{"compound": "hcp Ru(0001) / 3 atomic planes of Ta-terminated rock-salt TaN(111) / fcc Rh(111) junction", "system": "layers given from bottom to top, coincidence supercell of 4:3:4 surface cells, strain ≤ 0.3%, close-packed directions rotated by 30° then 30° from one crystal to the next", "method": "DFT (r2SCAN)", "remark": "an idealized interface", "net Bader charge per unit area of the lower Ru [e/nm²]": -5.9, "net Bader charge of the TaN normalised by interface area [e/nm²]": 12.8, "electrons lost per unit area by the upper Rh (Bader analysis, negative if gained) [e/nm²]": -6.9}
{"compound": "hcp Ru(0001) / 3 atomic planes of N-terminated rock-salt TiN(111) / fcc Rh(111) junction", "system": "layers given from bottom to top, coincidence supercell of 9:7:9 surface cells, strain ≤ 1.4%, close-packed directions rotated by 19° then 19° from one crystal to the next", "method": "DFT (r2SCAN)", "remark": "an idealized interface", "net Bader charge per unit area of the lower Ru [e/nm²]": 6.8, "net Bader charge of the TiN normalised by interface area [e/nm²]": -9.7, "electrons lost per unit area by the upper Rh (Bader analysis, negative if gained) [e/nm²]": 2.9}
{"compound": "hcp Ru(0001) / 2 atomic planes of bcc Mo(110) / hcp Ru(0001) junction", "system": "layers given from bottom to top, coincidence supercell of 15:14:15 surface cells, strain ≤ 1.8%, close-packed directions rotated by 11° then 11° from one crystal to the next", "method": "DFT (r2SCAN)", "remark": "an idealized interface", "net Bader charge per unit area of the lower Ru [e/nm²]": -3.1, "Bader net charge per nm² of interface, Mo [e/nm²]": 6.2, "electrons lost per unit area by the upper Ru (Bader analysis, negative if gained) [e/nm²]": -3.1}
{"compound": "the hcp Ru(0001) / 6 atomic planes of Ta-terminated anti-CdI2-type Ta2N(0001) / hcp Ru(0001) junction", "system": "listed from the bottom up, matched at 9:7:9 surface cells, strained by up to 0.2%, each crystal's close-packed rows turned from the last one's by 19° then 19°", "method": "DFT (r2SCAN)", "remark": "an idealized interface", "net Bader charge per unit area of the lower Ru [e/nm²]": -5.4, "net Bader charge of the Ta2N normalised by interface area [e/nm²]": 10.8, "electrons lost per unit area by the upper Ru (Bader analysis, negative if gained) [e/nm²]": -5.4}